a-InGaZnO4 at a low density of 5.24 g/cm³, O atom (bonded to 2 Ga and 1 Zn at 1.83 to 2.01 Å), non-defective cell, melt-quench realization 7; LAK on r2SCAN geometries (remark: such values missed their lab check; a learned potential made the glass); ¹⁷O quadrupolar coupling constant C_Q: 4.61 MHz